## SnSi2N4 (space group R-3)
the study of doping limits (r²SCAN, against HSE06's band edges) results
p-type doping limit above the valence-band top: 0.53 eV
n-type doping limit below the conduction-band bottom: -0.01 eV